Simulation summary

| formula | space group | system | functional | remark | result |
|---|---|---|---|---|---|
| amorphous oxide with a metal composition of In:Ga:Zn = 1:3:2 | - | Ga atom (bonded to 4 O; 3.13 Å from the defect) at an O vacancy holding two H (charge +2; as one H on metal and a hydroxyl; the missing O was bonded to 1 Ga and 3 Zn; nearest metals Zn at 1.8 Å, Zn at 1.9 Å, Ga at 2.2 Å, Zn at 2.9 Å and Ga at 3.3 Å) | HSE06 on r2SCAN geometries | such values missed their lab check; a learned potential made the glass | ⁷¹Ga quadrupole coupling constant (C_Q) -20.8 MHz |
| Ir | Fm-3m | Mn-N pair (Mn on Ir's site and interstitial N), 108-site supercell, 4.22 Å apart, sharing 1 host neighbour, N beside 4 Ir | PBEsol on rescaled r2SCAN geometries | not checked against measurements; the functionals find different magnetic states | Eb (positive if bound) 0.104 eV |
| A-type La₂O₃ | - | point defect C_La, spin state with total moment 1 μB for defect charge +2 and 0 μB for defect charge +1 | DD-r2SCAN | the same atoms are lower as another defect; the host itself traps this carrier about as well | (2+/+) level relative to the valence band maximum 1.09 eV; (2+/+) level's depth below the conduction band minimum 4.94 eV |
| monoclinic HfO₂ | #14 | point defect Rh_Hf, charge -2, spin 1/2, about C1 symmetry, nucleus: O with 2 Hf at 2.00 to 2.09 Å and 1 Rh at 2.12 Å, 2.12 Å from the atom with the most spin | PBEsol on HSE06 geometries | - | isotropic ¹⁷O hyperfine constant A_iso -21.2 MHz; anisotropic ¹⁷O hyperfine coupling constant b (A∥ = a + 2b) -2.95 MHz; nuclear quadrupole coupling constant of ¹⁷O -3.43 MHz; site spin magnetisation (Voronoi-cell integration) 0.020 electrons |
| amorphous oxide with a metal composition of In:Ga:Zn = 1:3:6 | - | Ga atom (bonded to 4 O; 3.96 Å from the defect) at an O vacancy holding one H (charge -1; as H on metal; the missing O was bonded to 1 Ga and 3 Zn; nearest metals Zn at 1.9 Å, Zn at 2.0 Å, Ga at 2.1 Å, Zn at 2.7 Å and Ga at 2.8 Å) | HSE06 on r2SCAN geometries | such values missed their lab check; a learned potential made the glass; metals trap two of the electrons, and in HSE06 such forms are almost never as stable as charge +1 | ⁷¹Ga quadrupole coupling constant (C_Q) 21.6 MHz |
| hydrogen-terminated 4H-SiC(0001̄) with one C-H bond per top-layer C atom | - | etch step (*Si)3CH + CF3(g) → (*Si)3C• + CHF3(g) (CF3• taking H), simulation box with 0.98 nm² in-plane area | transition-state theory on HSE06-D3(BJ)//r2SCAN+rVV10 | this method missed its lab check on barriers; on the hexagonally stacked one of this polytype's two terraces; semilocal DFT tends to lower or remove radicals' barriers | log10(r/s⁻¹) for barrier crossing per vacant site from the gas at 1 Torr and 25 °C 3.1; log10(r/s⁻¹) for barrier crossing per vacant site from the gas at 1 Torr and 250 °C 2.8; log10(r/s⁻¹) for barrier crossing per vacant site from the gas at 1 Torr and 600 °C 2.9; log10 of the rate constant in s⁻¹ for passage from the adsorbed state through the TS at 25 °C 10.8; log10 of the rate constant in s⁻¹ for passage from the adsorbed state through the TS at 250 °C 11.4 |
| β-ZrF4(100) with one added ZrF4 unit | - | reaction Zr(HCOO)* + F* + HCOOH(g) → Zr(HCOO)2* + HF(g) at the added Zr atom (originally bonded to 6 F), 1.54 nm² cell | rev-vdW-DF2//r2SCAN+rVV10 | not checked against measurements | reaction energy of the ligand's uptake -0.38 eV |
| reaction of GeH₂I₂ with HI to form GeHI₃ and H₂ in the gas phase | - | - | r2SCAN-D4//ωB97X-D3(BJ) | - | molar reaction enthalpy ΔrH at T = 298 K -66.8 kJ/mol |
| InGaZnO₄ in the amorphous state | - | O atom (bonded to 4 Zn; 2.85 Å from the defect) at an O vacancy with one H 2.2 Å away (charge -1; as H on metal; the missing O was bonded to 1 Ga and 2 Zn; the metals nearest to the vacant site are Zn at 1.6 Å, Ga at 1.7 Å, Zn at 1.7 Å, Zn at 2.7 Å and Zn at 3.3 Å) | HSE06 on r2SCAN geometries | such values missed their lab check; a learned potential made the glass; it may ionize in a larger cell; metals trap two of the electrons, and in HSE06 such forms are almost never as stable as charge +1 | electric quadrupole coupling constant C_Q of the O-17 nucleus -1.44 MHz |
| the gas-phase protolysis Pt(NH2)3F3 + NH3 → Pt(NH2)4F2 + HF | - | - | ωB97X-D3(BJ) | spin-contaminated | length of the new platinum–nitrogen bond in the first reaction product 1.98 Å; Mayer bond order of the new Pt-N bond in the first product 0.82; Hirshfeld charge of Pt in the first product 0.75 e |
| C at the coincidence interface of Mo(110) with two sheets of graphene | - | most stable site, one solute atom per 1.12 nm², matched at 16:22 surface cells, rotated by 6.2°, graphene strained by -0.1% and -2.6% | r2SCAN+rVV10 | an idealized interface, with no sites tried inside the graphene | distance between the carbon solute and its closest molybdenum neighbor 2.02 Å; Bader partial charge of the C impurity atom -1.52 e; μ_Hirshfeld(C solute) 0.00 Bohr magnetons; Voronoi cell volume of the C solute 9.7 Å³ |
| abstraction reaction Al(C₂H₅)₃ + NH₂ → Al(CH₃CH)(C₂H₅)₂ + NH₃ in the gas phase | - | - | ωB97M-V//ωB97X-D3(BJ) | - | molar reaction enthalpy ΔrH at T = 298 K -61.3 kJ/mol; reaction Gibbs free energy (T = 100 °C, p = 1 bar) -64.3 kJ/mol; reaction Gibbs free energy (T = 200 °C, p = 1 bar) -65.2 kJ/mol; reaction Gibbs free energy (T = 300 °C, p = 1 bar) -66.1 kJ/mol; reaction Gibbs free energy (T = 400 °C, p = 1 bar) -67.1 kJ/mol |
| α-cristobalite SiO₂(101) with 4.9 single Si-OH groups per nm² | - | etch step (*NH)(*O)2SiF + HF(g) + NH3(g) → (*O)2SiF2···*NH2 + NH3(g) (HF adding across the Si-N back bond, with NH3 as the proton's relay; NH in place of one of the site's O neighbours), periodic surface cell, 1.63 nm² in area | r2SCAN+rVV10 | this method missed its lab check on barriers; a higher saddle may lie on the way; the saddle covers only a later part of the step; the saddle covers only part of the step | reverse reaction barrier with an intermediate as the initial state 0.18 eV |
| AlN | - | Ge_Al–Be_Al complex, charge -1, spin 1/2, about Cs symmetry, nucleus: Al with 4 N at 1.89 to 1.91 Å, 2.94 Å from the atom with the most spin, mean of 2 alike, the higher in isotropic coupling's size of 2 such | HSE | this charge is never the stable one | aluminum-27 nuclear quadrupole coupling eQV_zz/h -2.04 MHz; EFG asymmetry parameter η 0.45; site spin magnetisation (Voronoi-cell integration) 0.034 electrons; spin-up minus spin-down s occupation in the atom's PAW sphere -0.001 electrons; atomic p spin population ρp (PAW sphere) 0.001 electrons; integrated d spin density inside the atomic PAW sphere 0.003 electrons |
| GaAs | - | O_As–N_As complex, charge 0, spin 1/2, about Cs symmetry, nucleus: N with 4 Ga at 2.03 to 2.07 Å, part of the defect, 2.07 Å from the atom with the most spin | DD-PBE0 on HSE06 geometries | this charge is never the stable one | isotropic ¹⁴N hfcc 33.5 MHz; ¹⁴N anisotropic hyperfine constant b (A∥ = a + 2b) 3.52 MHz; ¹⁴N NQCC -0.33 MHz; site spin magnetisation (Voronoi-cell integration) 0.083 electrons |
| amorphous oxide with a metal composition of In:Ga:Zn = 3:2:1 | - | O atom (bonded to 2 In and 1 Ga; to 3 In and 1 Ga without the defect; 3.04 Å from the defect) at an O vacancy holding one H (charge -1; as H on metal; the missing O was bonded to 2 In and 1 Ga; nearest metals Ga at 1.7 Å, In at 1.8 Å, In at 2.2 Å, Ga at 3.1 Å and Ga at 3.4 Å) | r²SCAN | such values missed their lab check; a learned potential made the glass; it may ionize in a larger cell; metals trap two of the electrons, and in HSE06 such forms are almost never as stable as charge +1 | electric quadrupole coupling constant C_Q of the O-17 nucleus 4.24 MHz; EFG asymmetry parameter η 0.30 |